| Compound | Case | Method | Remark | Result |
|---|---|---|---|---|
| Ag3Si on amorphous ZrO2 | - | r2SCAN | a learned potential made the glass; this method failed a lab check: effective work function on HfO₂ | effective work function 4.080 eV |
| LaIr5/O-terminated diamond(001) metal-semiconductor junction | - | r2SCAN with HSE06 band edges | this method failed its lab check | electron barrier 3.69 eV; hole barrier 1.60 eV |
| crystalline NbTiN2 on amorphous ZrO2 | - | r2SCAN | a learned potential made the glass | work function of the parted electrode 2.783 eV; unrelaxed work of separation 1.969 J/m² |
| amorphous Sc0.8Hf0.2O1.37N0.15 on GaN | - | r2SCAN with hybrid band edges | a learned potential made the glass | hole barrier 0.243 eV |
| Ir4Si5(001) on a manganese(II) fluoride (101) substrate | - | r2SCAN+rVV10 | - | shortest distance across 1.70 Å; interface dipole -0.07 eV |
| Pnnm OsP2(010) on R-3c InBO3(10-14) | - | r2SCAN+rVV10 | - | work of separation 1.07 J/m²; shortest distance across 2.15 Å; interface dipole -0.75 eV |
| calcium(111)/yttrium disilicate (111) | - | r2SCAN+rVV10 | this method failed its lab check | work of separation 1.28 J/m²; work of adhesion (at most twice the metal's surface energy) 1.12 J/m²; contact angle 0 degrees |
| Y2BiO2(103) on a Ba3Nb2O8(01-12) substrate | - | r2SCAN+rVV10 | this method failed a lab check: work of separation | work of separation 1.01 J/m² |
| VIr3(110) on a copper germanium sulfide (010) substrate | - | r2SCAN+rVV10 | - | shortest distance across 2.27 Å; interface dipole -0.19 eV |
| CuAl(001) deposited on cobalt sulfarsenide (010) | - | r2SCAN+rVV10 with HSE06 band edges | this method failed a lab check: a barrier's change between two metals on one substrate | electron barrier 0.99 eV; hole barrier 0.79 eV |
| hexagonal cadmium sulfide (10-10) on a zirconium silicate (100) substrate | - | r2SCAN+rVV10 | - | work of separation 0.37 J/m²; shortest distance across 2.42 Å; interface dipole 0.82 eV |
| ScAlN2(010) [wurtzite (10-10)]/barium hydride iodide (001) junction | - | r2SCAN+rVV10 with HSE06 band edges | - | valence offset (film less substrate) 1.74 eV; conduction offset (film less substrate) 2.46 eV |
| Yb3Si5/6H-SiC(000-1) metal-semiconductor junction | - | r2SCAN with HSE06 band edges | this method failed its lab check | electron barrier 1.77 eV; hole barrier 1.14 eV |
| vertical antimony telluride/zirconium triselenide heterostructure of monolayers | - | r2SCAN+rVV10 with HSE06 band edges | this method failed a lab check: barrier for holes | hole barrier from the lower sheet into the upper -0.556 eV |
| europium disilicide/3C-SiC(110) metal-semiconductor junction | - | r2SCAN with HSE06 band edges | this method failed its lab check | electron barrier 0.35 eV; hole barrier 1.87 eV |
| Bi in place of Si at the interface of GaP on Si(001) | 1.69×10¹⁴ per cm² | HSE06 | - | energy relative to the main interface site (in place of Si, in the interior of Si) -0.04 eV; energy relative to the main interface site (in place of Si, in the third atomic layer of Si) 0.01 eV; energy relative to the main interface site (in place of Si, in the second atomic layer of Si) 0.00 eV |